Simulation summary

Task: estimate the PBEsol result for the (1 0 0) surface plane of Ba2 Se4 Ti1 (space group I4/mmm) (film thickness 7.4 Å).
Answer: surface energy 0.5 J/m2

Task: estimate the r2SCAN result for a neutral Si antisite on the Ni site in La1 N1 Ni1 Si1 (space group P4/nmm) (32-atom supercell).
Answer: density of states within about 0.4 eV of the Fermi level 0.344 states/eV per atom